With DFT (r2SCAN), we obtain for the Co3SnB(111) surface (No. 221) (B termination above Co3Sn and, on the other side, Co3Sn termination above B) a mean surface energy γ of 1.88 J/m^2 and a half the trace of the mean surface stress tensor (tensile positive) of 2.6 N/m.

Calculations on the SnGeO4(110) surface (No. 65) (O termination above Sn, from the bulk band edges) with hybrid DFT (HSE06) yield an E_vac − E_VBM of 9.4 eV.

Calculations on the (0001) surface of Sr3MnN3 (P63/m) (ending in Sr3MnN3 over Sr3MnN3) with DFT (r2SCAN) yield a local magnetic moment of the topmost Mn atoms of 0.21 Bohr magnetons.

Calculations on the (10-10) surface of RuO3 (P6322) (ending in half a plane of O over RuO2) with DFT (r2SCAN) yield a scalar surface stress ½ Tr f (positive if tensile) of -2.1 N/m.